{"compound": "MgZrAgIn", "space_group": "Pmmm, no. 47", "method": "r²SCAN", "reflectivity at 450 nm [%]": 37, "reflectivity at 550 nm [%]": 44, "reflectivity at 633 nm [%]": 45, "reflectivity at 650 nm [%]": 46}
{"compound": "Rb2Cd2Se2S", "space_group": "C2/m, no. 12", "method": "r2SCAN+rVV10 shifted to the HSE06 gap", "refractive index extrapolated to infinite wavelength": 2.18, "ε∞": 4.75, "optical constant n at 589 nm": 2.35, "long-wavelength Δn": 0.086, "birefringence (λ = 589 nm)": 0.136, "direct optical absorption onset E_onset at 1 μm⁻¹ [eV]": 2.41}
{"compound": "Ti2AuB2", "space_group": "Cmmm", "method": "r²SCAN", "C11 [GPa]": 436, "C12 [GPa]": 113, "C13 [GPa]": 112, "C22 [GPa]": 285, "C23 [GPa]": 174, "C33 [GPa]": 318}
{"compound": "Sc8Ru2Ag", "space_group": "Imm2", "method": "r²SCAN", "electronic density of states at the Fermi level N(EF) [per eV per atom]": 0.80}